DFT results

Calculations on CuNb$_2$Sb$_3$ in #115 with r2SCAN yield a volume of 19.8 Å³/atom.
Calculations on YScInN3 in P3m1 (-2.25% biaxial strain in the (10-10) plane) with PET-MAD-S 1.6 (machine-learned potential) yield a volume of 12.4 Å³/atom.
With PET-MAD-S 1.6 (machine-learned potential), we obtain for PbSnSeTe in #160 a volume of 31.3 Å³/atom.
With HSE06, we obtain for K$_2$CdFCl$_3$ in #71 a volume of 26.5 Å³/atom.